HISS run on regular Sn-Al bond near the interface of amorphous Al2O3 on SnO(001), in the SnO, 0.7 Å away from interface 1 (remark: one site in one model; shallow levels aren't counted) finished: sole stable charge state within the SnO band gap = 0.00 e